First-principles data

With r2SCAN-D4//ωB97X-D3(BJ), we obtain for gaseous Se(iPr)2 (name: diisopropylselenium) (remark: not checked against measurements) an ionization energy (adiabatic) of 7.73 eV.